We ran rev-vdW-DF2 on the band of the antisymmetric C-H stretch of CH3 bonded to N (the lower in wavenumber of 2 such; 2 modes per cell) at the reacting site before the step (O)2Hf(NEtMe)2* + H2O → (O)2Hf(NEtMe)(OH)* + HNEtMe (earlier: Hf(NEtMe)4 binds at O-H and loses NEtMe as HNEtMe, then the grafted group loses NEtMe as HNEtMe to another O-H) on a-SiO2 surface at a coverage of 4.1 OH/nm² (cell area 1.5 nm²) (remark: one small patch, and a learned potential made the glass) and found that its mean length of the stretching bonds is 1.109 Å.
We ran rev-vdW-DF2 on the band of the symmetric Hf-Cl stretch of Cl bonded to Hf (one mode per cell) at the reacting site after the step HfCl4 → HfCl3* + Cl* on bare (0001)-oriented Co (cell area 0.8 nm²) (remark: the product may have lower forms) and found that its mean length of the stretching bonds is 2.377 Å.
When the band of the antisymmetric Ge-Si stretch of Si bonded to two Cl and two Ge (mixed with the skeletal bend at Si bonded to two Cl and two Ge; one mode per cell) at the reacting site after the step SiCl2(g) → SiCl2* (at neighbouring atoms of two dimers in one row (bare Ge and bare Ge)) on bare Si(001) slab with the (2×1) reconstruction (cell area 2.4 nm²) is calculated with PBEsol (remark: the product may have lower forms), the mean length of the stretching bonds is 2.465 Å.
We ran PBEsol on the band of the symmetric C-H stretch of CH2 bonded to C and three Ru (one mode per cell) at the reacting site before the step ZnEt* → Zn* + Et* (earlier: ZnEt2 dissociates at its bond to Et) on bare (0001)-oriented Ru (cell area 1.0 nm²) and found that its mean length of the stretching bonds is 1.186 Å.